According to rev-vdW-DF2, the surface reaction CHCHCHCHC_ads → CHCHCHC_ads + CH_ads over Pt(111) has a carbon–carbon distance in the transition structure (bond being broken) of 1.96 Å, an imaginary frequency of the transition state (magnitude, rigid slab) of 396 cm-1, a net QTAIM charge on the adsorbate in the transition state of -0.30 e and a ZPE(TS) − ZPE(reactant state) of -0.08 eV.